First-principles data

[r2SCAN] amorphous In-Ga-Zn oxide (In:Ga:Zn = 2:1:1), O atom (bonded to 2 In, 1 Ga and 1 Zn; 3.55 Å from the defect) at interstitial H (charge -1; as a hydroxyl; nearest metals Zn at 2.5 Å, Ga at 2.8 Å, In at 2.8 Å, In at 3.0 Å and In at 3.0 Å) (remark: not checked against measurements; a learned potential made the glass; it may ionize in a larger cell; metals trap two of the electrons, and in HSE06 such forms are almost never as stable as charge +1; without the cell's charged background, about 0.2 eV higher per unit of positive charge; with the core hole its sign may differ): ΔE_B(O 1s, initial state) with respect to the pristine-film O average = 0.41 eV, O 1s BE shift (initial state only, same atom, defective minus pristine) = 0.03 eV